We ran HSE06 ΔSCF on r2SCAN+rVV10 geometries on a surface Si atom (bonded to Si and 2 Ge, and to Si of the adsorbate; level with the adsorbate-free surface's top heavy atom) beside the adsorbed product of the step Si-H* + SiH3(NiPr2) → Si-SiH3* + HNiPr2 on Si0.5Ge0.5(100)-(2×1), with one H on each dimer atom (coverage 0.82 per nm²) (remark: its lab check passed, but had no case like this; one random arrangement of the alloy; the product may have lower forms) and found that its Si 2p3/2 binding energy (referenced to the vacuum level of the adsorbate-free surface, calibrated to one measured line) is 104.03 eV and its Si 2p3/2 BE shift from the substrate signal is 0.03 eV.